[vdW-DF-C09] Sr2MgRhO6 (space group I4/m) (remark: not the ground state; doubtful: the smearing may have much effect on the result): largest spin moment on one atom = 0.002 μB
[SOGGA11] MoTiSe3Te (space group P3m1), neutral antisite Te on the Ti sublattice, 24 atoms per supercell: density of states within about 0.4 eV of the Fermi level = 0.326 states/eV per atom
[GGA-PBEsol] Cu2LaP2, (10-11)-cut slab, film thickness ~12 Å, plane indexed on the ordered lattice, Gd replacing the outermost La atoms: net magnetic moment = 0.7 μB per atom
[GGA-PBEsol] B4AsP3 (space group P-43m): Poisson's ratio (Hill average) = 0.142, Vickers hardness (empirical estimate) = 23.12 GPa, longitudinal speed of sound in a polycrystal = 10.05 km/s, transverse speed of sound in a polycrystal = 6.488 km/s, elastic Debye temperature = 924.8 K
[r²SCAN] Sn2MgO3 (space group C2/m): formation energy = -1.8 eV per atom
[rVV10] zirconium triselenide (space group P21/m), Ru substituting for Zr, site fraction 1/8 (remark: doubtful: the average over energy may be far from the value at the Fermi level itself, and can even change the other way): density of states within about 0.4 eV of the Fermi level = 0.188 states/eV per atom
[r²SCAN] AuNiV2 (space group P4/mmm), neutral vanadium monovacancy, 32 atoms per supercell: mean outward shift of the defect site's first shell of neighbours = 0.001 Å, largest shift of a host atom = 0.072 Å
[GGA-PBEsol] calcium orthostannate (space group I4/mmm): theoretical band gap = 2.9 eV [lab value: Ca2SnO4 (Pbam): band gap 5.05 eV]